DFT results

Formula, Space group, Functional, Mean distance from Ru to its 11 nearest neighbours [Å]
Zr2RuRh, "Amm2, No. 38", DFT-r2SCAN, 2.928